DFT results

## MgZnGa₂Al₂Te₂Se₆ in C2, No. 5
the study of doping limits (r2SCAN+rVV10, against HSE06's band edges) results
p-type Fermi level limit above Ev: 1.18 eV
n-type Fermi-level pinning position below the conduction band edge: 0.94 eV
doping limit (lesser of n-type and p-type): 0.94 eV

## Zr₅O₄N₄ in F4̄3m, No. 216
r²SCAN results
hydrogenic donor ionization energy ED: 11.0 meV
donor Bohr radius: 20.3 Å
effective static dielectric constant seen by a point charge: 32.0

## LuIr₂B₂ in I4/mmm, No. 139, (105)-oriented surface
GGA-PBEsol results
surface energy σ: 2.21 J/m2

## Nb₃PbC₂S₂ in R3̄m, No. 166
r²SCAN results
net magnetization: 0.00 μB/atom